DFT results

| Formula | Case | Method | Shortest bond from adsorbate C to surface Rh [Å] | Shortest bond from adsorbate N to surface Rh [Å] | Largest C-C bond length change upon adsorption [Å] | Largest Δr(C–N) upon adsorption [Å] |
|---|---|---|---|---|---|---|
| aniline adsorbed on bare Rh(111) | coverage 1.01 per nm², intact | r2SCAN+rVV10 | 2.12 | 2.17 | 0.079 | 0.048 |